Relaxed structures from a DFT study of CF2 adsorbed on Pt(111), with a quarter layer of O in fcc hollows (2×2)

They can include metastable forms and reference structures, such as a clean host or a free molecule. Learned potentials proposed many of the starting structures, and made any amorphous part.

A slab (CF2O4Pt64), relaxed in r2SCAN+rVV10 with the first 32 atoms held:
71
Lattice="11.1024 0 0 -5.5512 9.615 0 0 0 25" pbc="T T F"
Pt 0 1.603 5
Pt 2.776 1.603 5
Pt 5.551 1.603 5
Pt 8.327 1.603 5
Pt -1.388 4.006 5
Pt 1.388 4.006 5
Pt 4.163 4.006 5
Pt 6.939 4.006 5
Pt -2.776 6.41 5
Pt 0 6.41 5
Pt 2.776 6.41 5
Pt 5.551 6.41 5
Pt -4.163 8.814 5
Pt -1.388 8.814 5
Pt 1.388 8.814 5
Pt 4.163 8.814 5
Pt 1.388 0.801 7.266
Pt 4.163 0.801 7.266
Pt 6.939 0.801 7.266
Pt 9.715 0.801 7.266
Pt 0 3.205 7.266
Pt 2.776 3.205 7.266
Pt 5.551 3.205 7.266
Pt 8.327 3.205 7.266
Pt -1.388 5.609 7.266
Pt 1.388 5.609 7.266
Pt 4.163 5.609 7.266
Pt 6.939 5.609 7.266
Pt -2.776 8.012 7.266
Pt 0 8.012 7.266
Pt 2.776 8.012 7.266
Pt 5.551 8.012 7.266
Pt -1.329 2.367 9.502
Pt 4.224 2.361 9.492
Pt -2.725 4.777 9.508
Pt 0.052 4.788 9.505
Pt 2.821 4.781 9.495
Pt 5.618 4.777 9.492
Pt -4.109 7.179 9.492
Pt 1.431 7.176 9.505
Pt -5.506 9.588 9.514
Pt -2.721 9.583 9.492
Pt 0.051 9.586 9.508
Pt 2.836 9.582 9.502
Pt 1.448 2.38 9.65
Pt 7.004 2.366 9.619
Pt -1.342 7.185 9.604
Pt 4.214 7.17 9.65
Pt 4.281 3.938 11.711
Pt -1.271 3.95 11.737
Pt 1.494 8.74 11.737
Pt -4.075 8.762 11.743
Pt 2.829 1.548 11.841
Pt -2.63 6.392 11.842
Pt 5.625 6.39 11.841
Pt -1.299 8.696 11.842
Pt 0.143 1.587 11.881
Pt 5.702 1.573 11.873
Pt 8.374 1.575 11.859
Pt 1.52 3.92 11.855
Pt 7.04 3.89 11.873
Pt 2.915 6.338 11.855
Pt 0.07 6.369 11.894
Pt 4.247 8.696 11.881
O 4.271 0.736 13.006
O 9.813 0.744 13.009
O 7.049 5.548 13.006
O 1.953 5.283 13.534
C 0.792 5.952 13.741
F -0.065 5.198 14.467
F 1.017 7.072 14.467

A slab (CF2O4Pt64), relaxed in r2SCAN+rVV10 with the first 32 atoms held:
71
Lattice="11.1024 0 0 -5.5512 9.615 0 0 0 25" pbc="T T F"
Pt 0 1.603 5
Pt 2.776 1.603 5
Pt 5.551 1.603 5
Pt 8.327 1.603 5
Pt -1.388 4.006 5
Pt 1.388 4.006 5
Pt 4.163 4.006 5
Pt 6.939 4.006 5
Pt -2.776 6.41 5
Pt 0 6.41 5
Pt 2.776 6.41 5
Pt 5.551 6.41 5
Pt -4.163 8.814 5
Pt -1.388 8.814 5
Pt 1.388 8.814 5
Pt 4.163 8.814 5
Pt 1.388 0.801 7.266
Pt 4.163 0.801 7.266
Pt 6.939 0.801 7.266
Pt 9.715 0.801 7.266
Pt 0 3.205 7.266
Pt 2.776 3.205 7.266
Pt 5.551 3.205 7.266
Pt 8.327 3.205 7.266
Pt -1.388 5.609 7.266
Pt 1.388 5.609 7.266
Pt 4.163 5.609 7.266
Pt 6.939 5.609 7.266
Pt -2.776 8.012 7.266
Pt 0 8.012 7.266
Pt 2.776 8.012 7.266
Pt 5.551 8.012 7.266
Pt -1.336 2.375 9.51
Pt 4.214 2.378 9.503
Pt -2.73 4.783 9.516
Pt 0.048 4.783 9.49
Pt 2.819 4.783 9.501
Pt 5.6 4.778 9.508
Pt -4.108 7.173 9.511
Pt 1.435 7.182 9.491
Pt -5.508 9.59 9.521
Pt -2.715 9.584 9.507
Pt 0.046 9.587 9.513
Pt 2.828 9.584 9.51
Pt 1.439 2.342 9.585
Pt 6.999 2.372 9.606
Pt -1.361 7.198 9.59
Pt 4.245 7.196 9.588
Pt -4.087 8.771 11.74
Pt 2.782 1.609 11.824
Pt 5.681 1.59 11.843
Pt -1.278 3.984 11.762
Pt 1.457 4.015 11.814
Pt 4.207 3.982 11.767
Pt 0.113 6.346 11.813
Pt 2.805 6.346 11.814
Pt 5.551 6.4 11.845
Pt 1.464 8.731 11.762
Pt 0.14 1.624 11.874
Pt 8.354 1.588 11.852
Pt 7.014 3.904 11.86
Pt -2.623 6.404 11.872
Pt -1.304 8.689 11.872
Pt 4.217 8.681 11.875
O 4.237 0.777 12.987
O 9.8 0.753 12.981
O 7.012 5.566 12.979
O 4.554 3.57 14.5
F 2.838 2.323 15.148
C 4.105 2.655 15.094
F 4.787 1.817 15.832

A slab (CF2O4Pt64), relaxed in r2SCAN+rVV10 with the first 32 atoms held:
71
Lattice="11.1024 0 0 -5.5512 9.615 0 0 0 25" pbc="T T F"
Pt 0 1.603 5
Pt 2.776 1.603 5
Pt 5.551 1.603 5
Pt 8.327 1.603 5
Pt -1.388 4.006 5
Pt 1.388 4.006 5
Pt 4.163 4.006 5
Pt 6.939 4.006 5
Pt -2.776 6.41 5
Pt 0 6.41 5
Pt 2.776 6.41 5
Pt 5.551 6.41 5
Pt -4.163 8.814 5
Pt -1.388 8.814 5
Pt 1.388 8.814 5
Pt 4.163 8.814 5
Pt 1.388 0.801 7.266
Pt 4.163 0.801 7.266
Pt 6.939 0.801 7.266
Pt 9.715 0.801 7.266
Pt 0 3.205 7.266
Pt 2.776 3.205 7.266
Pt 5.551 3.205 7.266
Pt 8.327 3.205 7.266
Pt -1.388 5.609 7.266
Pt 1.388 5.609 7.266
Pt 4.163 5.609 7.266
Pt 6.939 5.609 7.266
Pt -2.776 8.012 7.266
Pt 0 8.012 7.266
Pt 2.776 8.012 7.266
Pt 5.551 8.012 7.266
Pt -1.334 2.372 9.509
Pt 4.214 2.375 9.506
Pt -2.729 4.779 9.518
Pt 0.051 4.777 9.489
Pt 2.816 4.782 9.494
Pt 5.601 4.777 9.507
Pt -4.106 7.172 9.511
Pt 1.438 7.184 9.493
Pt -5.507 9.59 9.52
Pt -2.715 9.585 9.509
Pt 0.047 9.59 9.517
Pt 2.829 9.584 9.509
Pt 1.445 2.339 9.588
Pt 6.995 2.373 9.609
Pt -1.36 7.194 9.585
Pt 4.249 7.193 9.586
Pt -4.086 8.769 11.741
Pt 2.79 1.606 11.847
Pt 8.353 1.592 11.85
Pt -1.274 3.979 11.763
Pt 1.465 4.011 11.815
Pt 4.208 3.979 11.759
Pt 0.113 6.34 11.806
Pt 2.814 6.336 11.81
Pt 5.555 6.394 11.848
Pt 1.471 8.733 11.764
Pt 0.145 1.622 11.874
Pt 5.676 1.597 11.864
Pt 7.011 3.903 11.867
Pt -2.62 6.398 11.87
Pt -1.304 8.683 11.862
Pt 4.223 8.676 11.872
O 9.799 0.749 12.973
O 4.242 0.751 12.981
O 7.017 5.567 12.986
O 1.41 8.73 14.537
C 0.957 7.711 14.921
F 1.635 6.619 15.178
F -0.308 7.48 15.174

A slab (CF2O4Pt64), relaxed in rev-vdW-DF2 with the first 32 atoms held:
71
Lattice="11.1835 0 0 -5.5917 9.6852 0 0 0 25.1825" pbc="T T F"
Pt 0 1.615 5.036
Pt 2.796 1.615 5.036
Pt 5.591 1.615 5.036
Pt 8.388 1.615 5.036
Pt -1.398 4.035 5.036
Pt 1.398 4.035 5.036
Pt 4.193 4.035 5.036
Pt 6.99 4.035 5.036
Pt -2.796 6.457 5.036
Pt 0 6.457 5.036
Pt 2.796 6.457 5.036
Pt 5.592 6.457 5.036
Pt -4.193 8.878 5.036
Pt -1.398 8.878 5.036
Pt 1.398 8.878 5.036
Pt 4.193 8.878 5.036
Pt 1.398 0.807 7.319
Pt 4.193 0.807 7.319
Pt 6.99 0.807 7.319
Pt 9.786 0.807 7.319
Pt 0 3.228 7.319
Pt 2.796 3.228 7.319
Pt 5.592 3.228 7.319
Pt 8.388 3.228 7.319
Pt -1.398 5.65 7.319
Pt 1.398 5.65 7.319
Pt 4.193 5.65 7.319
Pt 6.99 5.65 7.319
Pt -2.796 8.07 7.319
Pt 0 8.07 7.319
Pt 2.796 8.07 7.319
Pt 5.592 8.07 7.319
Pt -1.348 2.402 9.57
Pt 1.445 2.362 9.629
Pt 4.235 2.398 9.566
Pt -2.758 4.826 9.584
Pt 0.036 4.845 9.578
Pt 2.83 4.84 9.58
Pt 5.637 4.822 9.569
Pt -4.145 7.233 9.569
Pt 1.426 7.242 9.574
Pt -5.56 9.654 9.577
Pt -2.745 9.653 9.568
Pt 0.034 9.673 9.572
Pt 2.842 9.666 9.565
Pt 7.038 2.403 9.68
Pt -1.353 7.242 9.688
Pt 4.229 7.232 9.716
Pt -1.298 4.016 11.838
Pt 1.464 4.015 11.84
Pt 4.244 4.009 11.823
Pt -4.12 8.848 11.818
Pt 1.468 8.852 11.803
Pt 0.135 1.644 11.948
Pt 2.803 1.622 11.921
Pt 5.708 1.627 11.945
Pt 8.409 1.622 11.927
Pt -2.644 6.461 11.948
Pt 5.619 6.454 11.919
Pt -1.328 8.782 11.922
Pt 4.262 8.786 11.935
Pt 7.06 3.956 11.95
Pt 2.834 6.416 11.988
Pt 0.112 6.418 12.069
O 4.267 0.777 13.077
O 9.866 0.78 13.074
O 7.074 5.623 13.094
O 2.191 6.329 13.96
C 0.881 6.374 14.016
F 0.331 5.303 14.679
F 0.406 7.486 14.675

A slab (CF2O4Pt64), relaxed in vdW-DF2 with the first 32 atoms held:
71
Lattice="11.6431 0 0 -5.8215 10.0832 0 0 0 26.2175" pbc="T T F"
Pt 0 1.681 5.243
Pt 2.911 1.681 5.243
Pt 5.821 1.681 5.243
Pt 8.732 1.681 5.243
Pt -1.456 4.201 5.243
Pt 1.456 4.201 5.243
Pt 4.366 4.201 5.243
Pt 7.277 4.201 5.243
Pt -2.911 6.722 5.243
Pt 0 6.722 5.243
Pt 2.911 6.722 5.243
Pt 5.821 6.722 5.243
Pt -4.366 9.243 5.243
Pt -1.456 9.243 5.243
Pt 1.456 9.243 5.243
Pt 4.366 9.243 5.243
Pt 1.456 0.84 7.62
Pt 4.366 0.84 7.62
Pt 7.277 0.84 7.62
Pt 10.188 0.84 7.62
Pt 0 3.361 7.62
Pt 2.911 3.361 7.62
Pt 5.821 3.361 7.62
Pt 8.732 3.361 7.62
Pt -1.456 5.882 7.62
Pt 1.456 5.882 7.62
Pt 4.366 5.882 7.62
Pt 7.277 5.882 7.62
Pt -2.911 8.402 7.62
Pt 0 8.402 7.62
Pt 2.911 8.402 7.62
Pt 5.821 8.402 7.62
Pt -1.395 2.494 9.964
Pt 1.513 2.454 10.009
Pt 4.416 2.487 9.959
Pt -2.869 5.026 9.98
Pt 2.958 5.041 9.964
Pt 5.885 5.018 9.961
Pt 0.038 5.051 9.963
Pt -4.306 7.529 9.96
Pt 1.487 7.543 9.96
Pt -5.787 10.044 9.97
Pt -2.847 10.046 9.959
Pt 0.041 10.076 9.965
Pt 2.97 10.065 9.954
Pt 7.34 2.504 10.072
Pt -1.39 7.533 10.1
Pt 4.401 7.514 10.136
Pt -1.335 4.178 12.321
Pt 1.541 4.184 12.3
Pt 4.447 4.161 12.298
Pt -4.267 9.225 12.292
Pt 1.551 9.223 12.273
Pt 5.851 6.729 12.424
Pt -1.36 9.105 12.431
Pt 2.898 1.72 12.455
Pt 6.002 1.714 12.478
Pt 8.742 1.7 12.459
Pt 0.19 1.756 12.483
Pt 7.379 4.077 12.495
Pt -2.688 6.739 12.474
Pt 2.971 6.676 12.502
Pt 4.468 9.105 12.453
Pt 0.154 6.676 12.627
O 4.461 0.809 13.496
O 10.298 0.806 13.498
O 7.391 5.856 13.531
C 0.967 6.625 14.615
O 2.264 6.581 14.551
F 0.384 5.532 15.273
F 0.46 7.752 15.282

A slab (CF2O4Pt64), relaxed in rev-vdW-DF2 with the first 32 atoms held:
71
Lattice="11.1835 0 0 -5.5917 9.6852 0 0 0 25.1825" pbc="T T F"
Pt 0 1.615 5.036
Pt 2.796 1.615 5.036
Pt 5.591 1.615 5.036
Pt 8.388 1.615 5.036
Pt -1.398 4.035 5.036
Pt 1.398 4.035 5.036
Pt 4.193 4.035 5.036
Pt 6.99 4.035 5.036
Pt -2.796 6.457 5.036
Pt 0 6.457 5.036
Pt 2.796 6.457 5.036
Pt 5.592 6.457 5.036
Pt -4.193 8.878 5.036
Pt -1.398 8.878 5.036
Pt 1.398 8.878 5.036
Pt 4.193 8.878 5.036
Pt 1.398 0.807 7.319
Pt 4.193 0.807 7.319
Pt 6.99 0.807 7.319
Pt 9.786 0.807 7.319
Pt 0 3.228 7.319
Pt 2.796 3.228 7.319
Pt 5.592 3.228 7.319
Pt 8.388 3.228 7.319
Pt -1.398 5.65 7.319
Pt 1.398 5.65 7.319
Pt 4.193 5.65 7.319
Pt 6.99 5.65 7.319
Pt -2.796 8.07 7.319
Pt 0 8.07 7.319
Pt 2.796 8.07 7.319
Pt 5.592 8.07 7.319
Pt -1.359 2.398 9.576
Pt 4.234 2.4 9.57
Pt -2.762 4.823 9.583
Pt 0.037 4.824 9.558
Pt 2.827 4.824 9.566
Pt 5.631 4.819 9.575
Pt -4.151 7.232 9.577
Pt 1.435 7.24 9.559
Pt -5.561 9.667 9.587
Pt -2.747 9.661 9.574
Pt 0.034 9.664 9.581
Pt 2.837 9.662 9.577
Pt 1.437 2.368 9.651
Pt 7.035 2.396 9.677
Pt -1.381 7.255 9.657
Pt 4.262 7.254 9.655
Pt -1.305 4.022 11.842
Pt 4.217 4.02 11.843
Pt -4.136 8.845 11.819
Pt 1.456 8.803 11.842
Pt 2.788 1.629 11.908
Pt 5.702 1.612 11.931
Pt 8.397 1.609 11.934
Pt 7.045 3.942 11.944
Pt 1.451 4.051 11.893
Pt 0.094 6.402 11.894
Pt 2.811 6.401 11.894
Pt -2.664 6.458 11.95
Pt 5.575 6.452 11.929
Pt -1.333 8.764 11.949
Pt 0.123 1.643 11.952
Pt 4.231 8.755 11.954
O 4.249 0.785 13.081
O 9.856 0.766 13.074
O 7.048 5.615 13.077
O 4.516 3.499 14.807
F 2.815 2.192 15.444
C 4.091 2.545 15.364
F 4.807 1.654 16.034

A slab (CF2O4Pt64), relaxed in vdW-DF2 with the first 32 atoms held:
71
Lattice="11.6431 0 0 -5.8215 10.0832 0 0 0 26.2175" pbc="T T F"
Pt 0 1.681 5.243
Pt 2.911 1.681 5.243
Pt 5.821 1.681 5.243
Pt 8.732 1.681 5.243
Pt -1.456 4.201 5.243
Pt 1.456 4.201 5.243
Pt 4.366 4.201 5.243
Pt 7.277 4.201 5.243
Pt -2.911 6.722 5.243
Pt 0 6.722 5.243
Pt 2.911 6.722 5.243
Pt 5.821 6.722 5.243
Pt -4.366 9.243 5.243
Pt -1.456 9.243 5.243
Pt 1.456 9.243 5.243
Pt 4.366 9.243 5.243
Pt 1.456 0.84 7.62
Pt 4.366 0.84 7.62
Pt 7.277 0.84 7.62
Pt 10.188 0.84 7.62
Pt 0 3.361 7.62
Pt 2.911 3.361 7.62
Pt 5.821 3.361 7.62
Pt 8.732 3.361 7.62
Pt -1.456 5.882 7.62
Pt 1.456 5.882 7.62
Pt 4.366 5.882 7.62
Pt 7.277 5.882 7.62
Pt -2.911 8.402 7.62
Pt 0 8.402 7.62
Pt 2.911 8.402 7.62
Pt 5.821 8.402 7.62
Pt 0.042 5.013 9.939
Pt 2.954 5.016 9.947
Pt 1.503 7.538 9.94
Pt -1.407 2.483 9.974
Pt 1.507 2.455 10.04
Pt 4.42 2.487 9.964
Pt -2.872 5.015 9.984
Pt 5.879 5.013 9.971
Pt -4.312 7.52 9.972
Pt -1.431 7.547 10.049
Pt 4.453 7.546 10.046
Pt -5.781 10.058 9.986
Pt -2.848 10.052 9.968
Pt 0.043 10.06 9.981
Pt 2.968 10.058 9.974
Pt 7.339 2.489 10.066
Pt -1.332 4.173 12.326
Pt 4.414 4.173 12.317
Pt 1.539 9.146 12.327
Pt -4.282 9.192 12.296
Pt 2.891 1.712 12.421
Pt 1.535 4.215 12.38
Pt 0.131 6.644 12.38
Pt 2.942 6.644 12.383
Pt 0.185 1.726 12.483
Pt 5.996 1.682 12.455
Pt 8.731 1.681 12.466
Pt 7.356 4.05 12.484
Pt -2.707 6.722 12.477
Pt 5.785 6.719 12.456
Pt -1.357 9.061 12.482
Pt 4.417 9.057 12.483
O 4.445 0.802 13.498
O 10.286 0.784 13.5
O 7.36 5.834 13.504
O 4.508 3.198 15.583
C 4.425 2.099 16.009
F 3.285 1.43 16.264
F 5.452 1.302 16.356
